- polar o-ZrO2 with 3.12% of the cations replaced by Mn and 1.56% of the O sites left vacant as compensation, stress-free, one SQS (Zr31MnO63), homogeneous switching, polar layers become spacers and spacers become polar: r2SCAN (remark: the same calculation in r2SCAN+rVV10 missed its lab check; real films switch at far lower fields) intrinsic coercive field from the path's steepest slope (forward) 8.9 MV/cm, intrinsic coercive field from the path's steepest slope (backward) 7.3 MV/cm
- InGaZnO4 with an amorphous structure, In atom (with a share of the trapped electrons; neighbours O at 2.09 and 2.35 Å; nearest metal Zn at 2.77 Å; 1.39 Å from the defect) at an O vacancy (charge 0; the missing O was bonded to 2 In and 2 Zn; nearest metals In at 1.4 Å, Zn at 1.8 Å, In at 2.4 Å, Zn at 2.8 Å and In at 3.8 Å): r2SCAN (remark: such values missed their lab check, which had only other elements; a learned potential made the glass) quadrupole coupling C_Q of ¹¹⁵In -588 MHz, field-gradient asymmetry η 0.48
- anatase modification of TiO2, epitaxial (001) film at -2% misfit strain, I41/amd symmetry, axes referred to the undistorted anatase cell, a ≤ b: PBEsol (remark: the same calculation in PBEsol on the r2SCAN+rVV10 structure missed its lab check) optical permittivity along a 6.79, optical permittivity along b 6.79, optical permittivity along c 6.14
- AlClI adsorbed on the Al/Sc termination of Al3Sc(111): rev-vdW-DF2 net Bader charge on the adsorbate -0.57 e, work function change on adsorption (one adsorbate per 1.16 nm²) 0.44 eV, highest harmonic wavenumber of the adsorbate 503 cm-1